transition-state theory on rev-vdW-DF2//r²SCAN+rVV10 run on otherwise H-covered Si(001)-2×1 with its in-plane lattice constant strained by −3.0%, reaction Cl* + H* → HCl(g) (recombinative desorption) at neighbouring atoms of two dimers in one row (Si-Cl and Si-H), 2.22 nm² simulation cell (remark: r2SCAN+rVV10 missed its lab check on barriers; a state with two lone dangling bonds may have a lower, spin-polarized form; the products lie above the transition state; the saddle may be that of another motion) finished: log10(k/s⁻¹) at 400 °C = -6.4, log10(k/s⁻¹) at 600 °C = -1.6, log10(k/s⁻¹) at 800 °C = 1.5, log10(k/s⁻¹) at 1000 °C = 3.5